formula & symmetry & functional & remark & formation energy referenced to the P63/mmc phases of AuBi and AuIn [meV atom⁻¹] \\
\hline
Au6In5Bi & R32 & DFT (PBEsol) & doubtful & -1.594 \\
Au2InBi & P-6m2 & TM & doubtful: it includes the strain energy of another functional's geometry & 14.63 \\
Au6InBi5 & R32 & r2SCAN meta-GGA & doubtful & 7.263 \\